Computed values

crystal	space group	theory	remark	formation energy [eV/atom]
Co3NiO8	R-3m	LDA	doubtful: it includes the strain energy of another functional's geometry	-1.21
Ta2TiFe3As3	Amm2	r²SCAN	doubtful: it relaxed to a cell whose proportions differ from the given one's by over 8%	-0.39
Sc2SbAsS6	Pm	HSE06+D3(BJ)	-	-1.28
HfCoAl2	Cmcm	LDA	doubtful: it includes the strain energy of another functional's geometry	-0.58
BaPbCu2Te4	Imma	PBEsol	-	-0.52
PbTe2	I4/mcm	MS1	doubtful: it includes the strain energy of another functional's geometry	-0.18
BaBi2F12	P-1	r2SCAN+D3(BJ)	-	-2.51
TiAg4	I4/m	HSE06	doubtful: it includes the strain energy of another functional's geometry	0.11